Calculated properties

compound	space group	case	method	volume [Å³ per atom]
zinc silicon nitride	R3m, rhombohedral	-0.5% (10-10) biaxial strain	PET-OMat-S+D3(BJ) (machine-learned potential)	10.4